{"formula": "BaPdSb₂", "sg": "P2₁/m", "case": "neutral B interstitial defect (Bᵢ), 32-site supercell, all Δμ = 0 relative to the elemental phases", "xc": "HSE", "remark": "doubtful: it includes the strain energy of another functional's geometry", "formation enthalpy [eV]": 3.11}
{"formula": "YPd₂Zn₄", "sg": "P4₂/mnm", "case": "neutral Zn vacancy (VZn), 28-site supercell, all Δμ = 0 relative to the elemental phases", "xc": "SOGGA", "remark": "doubtful: it includes the strain energy of another functional's geometry", "formation enthalpy [eV]": 1.56}
{"formula": "TiNbWAl", "sg": "F-43m", "case": "neutral W-on-Nb antisite, 32-atom cell, from the pure elements", "xc": "r2SCAN-L", "remark": "doubtful: it includes the strain energy of another functional's geometry", "formation enthalpy [eV]": 0.43}
{"formula": "Ga7AlSe6S2", "sg": "P3m1", "case": "neutral Se vacancy (site 6 of 6), 48-atom cell, from the pure elements", "xc": "r2SCAN+rVV10", "formation enthalpy [eV]": 3.10}
{"formula": "In₈Te₃Se₃S₂", "sg": "Pm", "case": "neutral In on the Te site (InTe) (site 2 of 3), 32-site supercell, all Δμ = 0 relative to the elemental phases", "xc": "r²SCAN", "remark": "doubtful: it includes the strain energy of another functional's geometry", "formation enthalpy [eV]": 2.42}
{"formula": "In5AlP3Sb3", "sg": "Cm", "case": "neutral P-on-In antisite (site 3 of 5), 36-atom cell, from the pure elements", "xc": "MACE-MPA-0+D3(BJ) (machine-learned potential)", "formation enthalpy [eV]": 1.42}
{"formula": "InAlS2", "sg": "I4/mcm", "case": "neutral S vacancy, 32-atom cell, from the pure elements", "xc": "HSE", "remark": "doubtful: it includes the strain energy of another functional's geometry", "formation enthalpy [eV]": 3.38}
{"formula": "Hg7ZnTe8", "sg": "Amm2", "case": "neutral Te vacancy (site 4 of 5), 32-atom cell, from the pure elements", "xc": "MACE-MPA-0 (machine-learned potential)", "formation enthalpy [eV]": 1.27}
{"formula": "Ti₅MoCo₄", "sg": "P4/mmm", "case": "neutral Ti vacancy (VTi) (site 1 of 3), 40-site supercell, all Δμ = 0 relative to the elemental phases", "xc": "r²SCAN", "formation enthalpy [eV]": 2.39}
{"formula": "Mg₂Pb₃S₄Se", "sg": "C2/m", "case": "neutral Mg on the Pb site (MgPb) (next to 3 S and 3 Se), 30-site supercell, all Δμ = 0 relative to the elemental phases", "xc": "GGA-PBEsol", "formation enthalpy [eV]": -1.56}
{"formula": "AuAgIn₄", "sg": "P4/mmm", "case": "neutral Ag vacancy (VAg), 24-site supercell, all Δμ = 0 relative to the elemental phases", "xc": "r2SCAN+SOC", "remark": "doubtful: it includes the strain energy of another functional's geometry", "formation enthalpy [eV]": 0.58}
{"formula": "Zr₂PtPdGa₂", "sg": "P-6m2", "case": "neutral Pt on the Zr site (PtZr), 36-site supercell, all Δμ = 0 relative to the elemental phases", "xc": "SG4", "remark": "doubtful: it includes the strain energy of another functional's geometry", "formation enthalpy [eV]": 1.18}
{"formula": "LaMnSi", "sg": "P4/nmm", "case": "neutral La vacancy (VLa), 24-site supercell, all Δμ = 0 relative to the elemental phases", "xc": "MACE-MPA-0 (machine-learned potential)", "formation enthalpy [eV]": 2.38}
{"formula": "Cs2Ag2ZrS3Se", "sg": "P1", "case": "neutral Zr-on-Ag antisite (site 2 of 2), 36-atom cell, from the pure elements", "xc": "GGA-PBEsol", "formation enthalpy [eV]": 0.02}
{"formula": "In₂Ga₃As₄Sb", "sg": "I-4m2", "case": "neutral As on the In site (AsIn), 30-site supercell, all Δμ = 0 relative to the elemental phases", "xc": "r²SCAN", "formation enthalpy [eV]": 1.67}
{"formula": "La14InSn", "sg": "P4/mmm", "case": "neutral La vacancy (site 2 of 5), 32-atom cell, from the pure elements", "xc": "TM", "remark": "doubtful: it includes the strain energy of another functional's geometry", "formation enthalpy [eV]": 1.72}
{"formula": "Ga8PAs4Sb3", "sg": "Cm", "case": "neutral Sb-on-As antisite (site 2 of 4), 32-atom cell, from the pure elements", "xc": "HSE", "formation enthalpy [eV]": 0.49}
{"formula": "Ge₃Si₂", "sg": "I-4m2", "case": "neutral Si vacancy (VSi) (site 2 of 2), supercell of 30 atoms, under silicon-rich conditions", "xc": "HSE", "remark": "doubtful: it includes the strain energy of another functional's geometry", "formation enthalpy [eV]": 3.41}
{"formula": "ZnGa3Al12", "sg": "P4/mmm", "case": "neutral Al vacancy (site 4 of 5), 32-atom cell, from the pure elements", "xc": "MACE-MPA-0 (machine-learned potential)", "formation enthalpy [eV]": 0.40}
{"formula": "MgMnSn₄", "sg": "Fmmm", "case": "neutral Mn vacancy (VMn), 24-site supercell, all Δμ = 0 relative to the elemental phases", "xc": "HSE", "remark": "doubtful: it includes the strain energy of another functional's geometry", "formation enthalpy [eV]": 0.59}
{"formula": "V₅Cr", "sg": "Cmmm", "case": "neutral vanadium on the Cr site, supercell of 24 atoms, under chromium-rich conditions", "xc": "GGA-PBEsol", "formation enthalpy [eV]": 0.19}
{"formula": "RbK3Na2As2", "sg": "P3m1", "case": "neutral Na-on-K antisite (next to 4 As, 3 K, 3 Na and 1 Rb), 32-atom cell, from the pure elements", "xc": "GGA-PBEsol", "formation enthalpy [eV]": 0.07}
{"formula": "Si4C", "sg": "C2/m", "case": "neutral C vacancy, 30-atom cell, Si-rich", "xc": "HSE", "remark": "doubtful: it includes the strain energy of another functional's geometry", "formation enthalpy [eV]": 1.39}
{"formula": "Mg₆RhAg", "sg": "I4/mmm", "case": "neutral Rh vacancy (VRh), 72-site supercell, all Δμ = 0 relative to the elemental phases", "xc": "r2SCAN+D3(BJ)", "formation enthalpy [eV]": 1.62}
{"formula": "CuTi₂O₅", "sg": "C2/c", "case": "neutral O vacancy (VO) (2-fold site), 32-site supercell, all Δμ = 0 relative to the elemental phases", "xc": "MACE-MPA-0 (machine-learned potential)", "formation enthalpy [eV]": 3.18}
{"formula": "CdHg₄As₂I₄", "sg": "P2₁", "case": "neutral As vacancy (VAs) (site 1 of 2), 44-site supercell, all Δμ = 0 relative to the elemental phases", "xc": "PET-MAD-S 1.6+D3(BJ) (machine-learned potential)", "formation enthalpy [eV]": 1.37}
{"formula": "Sn₂Ge₃SSe₄", "sg": "Cm", "case": "neutral Ge vacancy (VGe) (site 2 of 3), 30-site supercell, all Δμ = 0 relative to the elemental phases", "xc": "HSE", "remark": "doubtful: it includes the strain energy of another functional's geometry", "formation enthalpy [eV]": -0.20}
{"formula": "CuI₃", "sg": "P-1", "case": "neutral O interstitial defect (Oᵢ), supercell of 32 atoms, under copper-rich conditions", "xc": "GGA-PBEsol", "formation enthalpy [eV]": 0.20}
{"formula": "NaBa₃SbO₆", "sg": "R-3c", "case": "neutral Na vacancy (VNa), 44-site supercell, all Δμ = 0 relative to the elemental phases", "xc": "AM05", "remark": "doubtful: it includes the strain energy of another functional's geometry", "formation enthalpy [eV]": 3.59}
{"formula": "La₂PoH₄", "sg": "R-3m", "case": "neutral native La interstitial (Laᵢ), 49-site supercell, all Δμ = 0 relative to the elemental phases", "xc": "HSE", "remark": "doubtful: it includes the strain energy of another functional's geometry", "formation enthalpy [eV]": 4.32}
{"formula": "MgCd2Zn4O7", "sg": "Cm", "case": "neutral O vacancy (site 5 of 7), 42-atom cell, from the pure elements", "xc": "r²SCAN", "formation enthalpy [eV]": 4.03}
{"formula": "SnGe₃O₈", "sg": "P2/m", "case": "neutral O vacancy (VO) (site 3 of 4), 48-site supercell, all Δμ = 0 relative to the elemental phases", "xc": "GGA-PBEsol", "formation enthalpy [eV]": 4.67}